First-principles data

1. tetragonal BaAl$_3$ (I$\bar{4}$m2, no. 119), interstitial hydrogen atom: r2SCAN binding energy of a single interstitial H atom 0.62 eV, effective volume of one added hydrogen atom -1.0 Å3, change in total cell magnetisation on addition of one hydrogen atom -0.35 Bohr magnetons